{"compound": "thermal ALD of Ir on Ir(111) from Ir(CH2CHCHCH2)Cp, then O2, then CH3OH", "system": "doses: 10 Pa for 2 s then 100 Pa for 10 s then 100 Pa for 10 s, with 5 s purges", "method": "a mean-field microkinetic model on rev-vdW-DF2 (worse than guessing on published processes)", "remark": "this model missed its lab check; the model has no sink for the precursor's carbon, so any that stays limits growth; no sign that the precursor is stable; rests on which adsorbates are assumed to crowd each other; the precursor may go on decomposing, so the real window may end far lower; the film may be impure; near this end, the outcome rests on a by-product's vapour pressure, which is very unsure; near this end, etching may be this functional's error", "high-temperature end of the ALD window for a scan from 50 to 400 °C [°C]": 325}
{"compound": "metathesis reaction MoCl₄ + SiH₂I₂ → MoCl₃I + SiH₂ClI in the gas phase", "method": "ωB97X-D3(BJ)", "distance between the newly bonded Mo and I atoms in the first product [Å]": 2.54, "Mayer bond order of the new Mo-I bond in the first product": 1.26, "Hirshfeld charge of Mo in the first product [e]": 0.54, "r(Si–Cl) for the bond formed in the second product [Å]": 2.04, "Mayer bond order of the new Si-Cl bond in the second product": 1.18, "Hirshfeld charge on Si in the second product [e]": 0.30}
{"compound": "O-vacancy defect near the interface of an amorphous Al₂O₃ film on amorphous InGa₃Zn₂O₈", "system": "2.6 Å into the amorphous InGa3Zn2O8 from interface 1, total charge 0, reaction: the O vacancy + H2 → 2 H on its cations", "method": "RPBE + transition-state theory with a kT/h prefactor", "remark": "one path at one site in one model; not checked against measurements", "log10 kf (kf in s⁻¹, ZPE-corrected) at 125 °C": -0.1, "log10 kf (kf in s⁻¹, ZPE-corrected) at 400 °C": 5.5, "decadic logarithm of the ZPVE-corrected rate constant of the reverse reaction in s⁻¹ at 125 °C": 2.3, "decadic logarithm of the ZPVE-corrected rate constant of the reverse reaction in s⁻¹ at 400 °C": 6.8}
{"compound": "the gas-phase reaction In(iPr-amd) → In + iPr-amd", "system": "iPr-amd: N,N'-diisopropylacetamidinato", "method": "PBE0-D3(BJ)", "shortest In-N bond length to the leaving ligand in the reactant [Å]": 2.319, "r_max(In–N), leaving ligand, reactant [Å]": 2.325, "total bond order to the leaving ligand (Wiberg-Mayer analysis)": 0.96, "QTAIM charge of the leaving ligand in the reactant [e]": -0.65, "electronic bond dissociation energy without fragment relaxation [kJ/mol]": 357}
{"compound": "rhombohedral LaAlO₃", "system": "aluminum-site silicon (SiAl), charge +1, atom: O with 1 Si at 1.81 Å, 1 Al at 2.00 Å and 4 La at 2.54 to 2.86 Å, 1.8 Å from the defect", "method": "PBEsol ΔSCF on r²SCAN geometries", "remark": "such values missed their lab check", "O 1s XPS chemical shift relative to the defect-free host [eV]": 0.46}
{"compound": "single Nb atom on suspended monolayer h-BN with a six-atom nanopore (one ring missing)", "system": "where it lands, in a periodic sheet of 66 atoms", "method": "HSE06+rVV10 on r²SCAN+rVV10 geometries", "HOMO energy referenced to vacuum at the atom-bearing face [eV]": -5.60, "E_LUMO − E_vac (atom side) [eV]": -3.16}
{"compound": "(101) surface of α-cristobalite SiO₂ with a single-silanol density of 4.9 nm⁻²", "system": "adsorbed product of the step O-Mo(NtBu)2(NMe2)* + H → O-Mo(NtBu)2* + HNMe2 (earlier: Mo(NtBu)2(NMe2)2 binds at O-H and loses NMe2 as HNMe2), coverage 0.61 per nm²", "method": "r²SCAN on r²SCAN+rVV10 geometries", "remark": "the product may have lower forms", "change in vacuum level on adsorption (after minus before) [eV]": -0.45}
{"compound": "adsorbed O atom on CO-precovered Rh(111), CO precoverage 9.9 × 10¹⁴ cm⁻²", "system": "1.01 nm² cell", "method": "RPBE//rev-vdW-DF2", "remark": "the same calculation in rev-vdW-DF2 missed its lab check on clean surfaces", "ΔEf [H₂O(g)/H₂(g) reference] [eV]": 1.30, "E_ads − E_ads(clean surface), positive if weaker [eV]": 0.69}
{"compound": "parallel bilayer of MoSe2 on WSe2 midway between AbA BcB and AbA CaC stacking", "system": "sites lettered from the bottom, anions in capitals, strained to a common lattice, in an applied vertical field D/ε0, positive upward, atoms held fixed", "method": "r²SCAN+rVV10", "remark": "not checked against measurements", "energy relative to AbA BcB stacking at 2 V/nm [meV per unit cell]": 14.69}
{"compound": "interstitial Ni in a-SiN:H with 20 at.% H", "system": "charge 0, mean over cells", "method": "HSE06 on r²SCAN geometries", "remark": "not checked against measurements; the glass is a bond-switching model", "energy barrier to migrate 10 Å from the most stable site [eV]": 1.99}
{"compound": "a-InGaZnO₄ obtained at a quenching rate of 3 K ps⁻¹", "system": "Zn atom (bonded to 4 O; 2.89 Å from the defect) at interstitial H (charge +1; as a hydroxyl; nearest metals Ga at 2.5 Å, Ga at 2.6 Å, In at 2.6 Å, In at 2.7 Å and In at 2.7 Å)", "method": "r2SCAN", "remark": "not checked against measurements; a learned potential made the glass; without the cell's charged background, about 0.2 eV higher per unit of positive charge; with the core hole its sign may differ", "initial-state chemical shift of the Zn 1s binding energy from its mean in the defect-free film [eV]": -0.25, "initial-state Zn 1s core-level binding energy shift relative to the same atom in the defect-free structure [eV]": 0.12}
{"compound": "tetragonal perovskite PbTiO₃", "system": "fluorine interstitial defect (Fᵢ)", "method": "HSE06", "d_min(F–Ti), q = -1 [Å]": 2.12}
{"compound": "hafnon (HfSiO₄)", "system": "vacant silicon site (VSi), net spin 2 μB at charge 0 and 1 μB at charge -1", "method": "r2SCAN", "remark": "the same atoms are lower as another defect; from an extrapolated curve; such barriers missed their lab check, and real ones can be far lower", "classical electron-capture energy barrier from the crossing of the configuration-coordinate curves, initial charge 0 [eV]": 1.45, "hole capture barrier Eb (classical, CCD, initial charge state q = -1) [eV]": 0.10}
{"compound": "(314̄0) 180° domain wall in wurtzite SiC", "system": "an IDB* with a kink every 3½ cells, whose step moves those kinks, at -4% biaxial strain across the polar axis", "method": "LDA on r²SCAN+rVV10 geometries", "remark": "not checked against measurements", "σDW [mJ/m²]": 660, "activation energy per unit area for moving the entire domain wall one step [mJ/m²]": 346.3}
{"compound": "amorphous HfO2 with 6.7 OH per nm²", "system": "reaction C6H11O* + H2O → C6H12O + OH* at a full inhibitor layer of 3-hexyne (bound by hexyne + H* → C6H11*; 2.5 per nm²), 1.19 nm² cell, gas at 10 Pa", "method": "transition-state theory on optB88-vdW//r²SCAN+rVV10", "remark": "r2SCAN+rVV10 missed its lab check on layers' densities and losses; one patch of a glass that a learned potential made", "log₁₀ of the net reaction rate per surface site (s⁻¹) at 150 °C, side reactions ignored": -1.4, "log₁₀ of the net reaction rate per surface site (s⁻¹) at 250 °C, side reactions ignored": 0.1, "log₁₀ of the net reaction rate per surface site (s⁻¹) at 350 °C, side reactions ignored": 1.0, "log₁₀ of the net reaction rate per surface site (s⁻¹) at 450 °C, side reactions ignored": 1.3}
{"compound": "Al-terminated RuAl(100) slab carrying adsorbed Al(N(CH₃)₂)Cl₂", "method": "RPBE//rev-vdW-DF2", "remark": "the same calculation in rev-vdW-DF2 missed its lab check", "adsorption energy, with more negative values meaning stronger binding [eV]": -1.67, "ΔEf (vs. Al(s), CH₄(g), NH₃(g), HCl(g), H₂(g)) [eV]": -1.65}
{"compound": "S-adsorbed RhAl(110) surface in the CsCl structure, 1 S atom per cell", "system": "100 Å² surface cell", "method": "r2SCAN", "remark": "not checked against measurements; a wider cell would probably scatter more", "k∥-conserving fraction of electron reflection": 0.79, "interband share of electron reflection": 0.14}
{"compound": "sinoite (Si₂N₂O)", "system": "vacant silicon site neighboring an oxygen-on-nitrogen antisite defect (VSi–ON), charge -1", "method": "r2SCAN", "N Bader charge (one atom, 4.0 Å from the defect center) [e]": -2.32, "Si Bader charge (one atom, 4.4 Å from the defect center) [e]": 3.12, "O Bader charge averaged over 2 atoms located 4.5 Å from the center of the defect [e]": -1.64, "N Bader charge (one atom, 4.6 Å from the defect center) [e]": -2.31, "Si Bader charge (one atom, 4.7 Å from the defect center) [e]": 3.10, "N Bader charge (one atom, 5.0 Å from the defect center) [e]": -2.31}
{"compound": "single Si adatom on bare Si(100), with buckled dimers (p(2×2))", "method": "HSE06//r²SCAN+rVV10", "remark": "the same calculation in r2SCAN+rVV10 missed its lab check on barriers; probably depends on the cell's size", "adatom migration barrier for hopping in the most favorable direction [eV]": 0.768, "adatom migration barrier for hopping in the second most favorable direction [eV]": 1.288}
{"compound": "amorphous In-Ga-Zn-O (In:Ga:Zn = 3:1:2)", "system": "O atom (bonded to 3 Ga; 2.92 Å from the defect) at an O vacancy holding two H (charge +2; as one H on metal and a hydroxyl; the missing O was bonded to 2 In and 1 Ga; nearest metals Ga at 1.8 Å, In at 2.2 Å, In at 2.4 Å, Ga at 3.4 Å and Zn at 3.5 Å)", "method": "r2SCAN", "remark": "not checked against measurements; a learned potential made the glass; without the cell's charged background, about 0.2 eV higher per unit of positive charge; with the core hole its sign may differ", "initial-state chemical shift of the O 1s binding energy from its mean in the defect-free film [eV]": 0.90, "initial-state O 1s core-level binding energy shift relative to the same atom in the defect-free structure [eV]": 0.09}
{"compound": "Ta_Zr at the 180° domain wall on (010) in polar orthorhombic ZrO₂ (space group Pca2_1)", "system": "with the tetragonal pattern reversed and the polar layers in register, which is locally Pbca, charge +1, defect at (0, 0, 0) of the non-polar parent's cell, one defect per 54 Å² of wall", "method": "r²SCAN+rVV10", "smallest Ta bond length, most stable domain-wall configuration [Å]": 1.92, "net Bader charge of Ta at its preferred position at the wall [e]": 3.04, "shortest bond length of Ta in the energetically favored domain [Å]": 1.91, "Bader atomic charge of Ta in the domain where it is most stable [e]": 3.04}
{"compound": "aqueous-phase Si–O bond scission in the SiO₂ cluster model SiF₃-OSiH₃ by HF in the presence of acetic acid", "system": "3 further explicit waters, etchant at 1 mol/L, its parts already together, associative path", "method": "B3LYP-D4/C-PCM", "remark": "this method missed its lab check", "ΔG at 25 °C from the lower to the upper of the two points defining the ωB97M-V barrier [kJ/mol]": 28.7}
{"compound": "amorphous In-Ga-Zn-O (In:Ga:Zn = 4:2:3)", "system": "In atom (bonded to 6 O; to 5 O without the defect; 3.93 Å from the defect) at interstitial H (charge -1; as H on metal; nearest metals In at 1.9 Å, In at 1.9 Å, Zn at 3.5 Å, Zn at 3.5 Å and In at 3.6 Å)", "method": "r2SCAN", "remark": "such values missed their lab check, which had only other elements; a learned potential made the glass; usually not the lowest form at this charge; includes a lasting rearrangement of the glass; the sign means little, as η is near 1", "C_Q (e²qQ/h) of ¹¹⁵In [MHz]": -96, "η (EFG)": 0.97}
{"compound": "2×1-reconstructed clean Si(001) surface at +3.0% biaxial in-plane strain", "system": "reaction N (adatom) + Si (top layer) → N (top layer) + Si (adatom) (an adatom's exchange into the top layer), 2.51 nm² cell", "method": "HSE06-D3(BJ)//r²SCAN+rVV10", "remark": "not checked against measurements; a bare dimer is flat rather than buckled in some state; its electronic state is in doubt; on this stretched face a flat dimer may be lower", "reaction energy, E(products) − E(reactants) [eV]": 0.73}